Calculated properties

At the DFT (PBEsol) level, amorphous-phase Ta48C12N40 (rapidly cooled from the liquid state) (remark: some light atoms bonded to each other; a learned potential made the glass) shows a shortest C–C distance of 1.46 Å, a C–N distance of closest approach of 2.37 Å, a C–Ta distance of closest approach of 2.00 Å, a shortest N–N distance of 2.34 Å, a N–Ta distance of closest approach of 1.92 Å and a shortest Ta–Ta distance of 2.67 Å.
At the DFT (PBEsol) level, amorphous-phase Ti54Al36C10 (rapidly cooled from the liquid state) (remark: some light atoms bonded to each other; a learned potential made the glass) shows a shortest C–C distance of 1.48 Å, a C–Al distance of closest approach of 1.97 Å, a C–Ti distance of closest approach of 2.01 Å, a shortest Al–Al distance of 2.49 Å, an Al–Ti distance of closest approach of 2.53 Å and a shortest Ti–Ti distance of 2.40 Å.